Simulation summary

Compound & Space group & Method & Remark & Energy of mixing from ZrCl4 and ZrBr4 in the P2/c structure [meV/atom] \\
\hline
ordered ZrBr$_{1.5}$Cl$_{2.5}$ & #1 & rVV10 & doubtful: it includes the strain energy of another functional's geometry & 2.566 \\